- Na<sub>5</sub>Cl<sub>4</sub>Br (I4/mmm, No. 139), on the lattice of Ag5Cl4Br: PBEsol average nearest-neighbor distance ⟨d<sub>NN</sub>⟩ 2.701 Å, mean bond length between the Na site and its 6 nearest neighbours 2.749 Å
- As<sub>2</sub>Te<sub>2</sub>Se, nanosheet: PBEsol average nearest-neighbor distance ⟨d<sub>NN</sub>⟩ 2.619 Å, thickness t measured between outermost atomic centres 6.078 Å, cell parameter a 3.904 Å, cell length b 9.443 Å, first-shell ⟨d⟩ at the As site 2.792 Å
- alpha-Sn (Fd-3m): PBE average nearest-neighbor distance ⟨d<sub>NN</sub>⟩ 2.881 Å, cell parameter a 6.653 Å, mean bond length between the Sn site and its 4 nearest neighbours 2.881 Å; vs observed: a = 6.489 Å (α (gray tin, diamond cubic), 298 K)
- In<sub>3</sub>GaO<sub>6</sub> (R3, No. 146), +2.4% uniaxial strain along [0001], other dimensions held: PBE average nearest-neighbor distance ⟨d<sub>NN</sub>⟩ 2.089 Å, shortest O–X distance (X in the first shell) 2.006 Å, distance from oxygen to the furthest atom in its first coordination sphere 2.329 Å
- niobium ditelluride (NbTe<sub>2</sub>), nanosheet: PBEsol average nearest-neighbor distance ⟨d<sub>NN</sub>⟩ 2.786 Å, thickness t measured between outermost atomic centres 3.691 Å, cell parameter a 3.615 Å, mean bond length between the Te site and its 3 nearest neighbours 2.786 Å
- Pt<sub>3</sub>Zn<sub>3</sub>Sn<sub>2</sub> (P-6m2, No. 187), +3% biaxial strain in the (0001) plane, other dimensions held: PBEsol average nearest-neighbor distance ⟨d<sub>NN</sub>⟩ 2.711 Å, shortest Sn–X distance (X in the first shell) 2.789 Å, distance from tin to the furthest atom in its first coordination sphere 3.128 Å
- Fe4GeSi3 (R3), +3% biaxial strain in the (0001) plane, other dimensions held: PBE average nearest-neighbor distance ⟨d<sub>NN</sub>⟩ 2.330 Å, shortest Si–X distance (X in the first shell) 2.327 Å, distance from silicon to the furthest atom in its first coordination sphere 2.880 Å
- Sn3GeO8 (C2/m), -2.4% uniaxial strain along [010], other dimensions held: PBEsol average nearest-neighbor distance ⟨d<sub>NN</sub>⟩ 1.950 Å, shortest Sn–X distance (X in the first shell) 2.008 Å, distance from tin to the furthest atom in its first coordination sphere 2.071 Å
- GeSi<sub>4</sub>C<sub>5</sub> (I-4, No. 82), -3% uniaxial strain along [110], other dimensions held: PBEsol average nearest-neighbor distance ⟨d<sub>NN</sub>⟩ 1.872 Å, shortest C–X distance (X in the first shell) 1.860 Å, distance from carbon to the furthest atom in its first coordination sphere 1.967 Å
- CdIn<sub>2</sub>SiO<sub>6</sub> (P-6m2, No. 187), on the lattice of CdIn2GeO6: r2SCAN average nearest-neighbor distance ⟨d<sub>NN</sub>⟩ 1.943 Å, mean bond length between the Si site and its 5 nearest neighbours 1.860 Å
- Pt<sub>4</sub>Au<sub>3</sub> (R3m, No. 160), +3% uniaxial strain along [0001], other dimensions held: LDA average nearest-neighbor distance ⟨d<sub>NN</sub>⟩ 2.787 Å, shortest Pt–X distance (X in the first shell) 2.787 Å, distance from platinum to the furthest atom in its first coordination sphere 2.899 Å
- ThOSe (P4/nmm), on the lattice of ThOTe: PBEsol average nearest-neighbor distance ⟨d<sub>NN</sub>⟩ 2.682 Å, mean bond length between the Se site and its 13 nearest neighbours 3.409 Å
- SnPbGe2Si16 (Pm), +4.5% biaxial strain in the (001) plane, other dimensions held: PBE average nearest-neighbor distance ⟨d<sub>NN</sub>⟩ 2.432 Å, shortest Ge–X distance (X in the first shell) 2.458 Å, distance from germanium to the furthest atom in its first coordination sphere 2.521 Å
- In<sub>6</sub>Ga<sub>2</sub>Te<sub>7</sub>S (Amm2, No. 38), +2% uniaxial strain along [100], other dimensions held: r2SCAN average nearest-neighbor distance ⟨d<sub>NN</sub>⟩ 2.859 Å, shortest S–X distance (X in the first shell) 2.502 Å, distance from sulfur to the furthest atom in its first coordination sphere 2.502 Å
- HfSSe, sheet, +0.75% biaxial strain in its plane: LDA average nearest-neighbor distance ⟨d<sub>NN</sub>⟩ 2.556 Å, thickness t measured between outermost atomic centres 2.970 Å, shortest Hf–X distance (X in the first shell) 2.511 Å, distance from hafnium to the furthest atom in its first coordination sphere 2.646 Å
- VWO<sub>5</sub> (I4mm, No. 107), on the lattice of SnWO5: PBEsol average nearest-neighbor distance ⟨d<sub>NN</sub>⟩ 1.902 Å, mean bond length between the V site and its 5 nearest neighbours 1.923 Å